{"formula": "KHTeOF4", "sg": "P21", "xc": "r2SCAN", "quadrupole coupling size (O) [MHz]": 8.13, "highest NQR line (O) [MHz]": 2.18}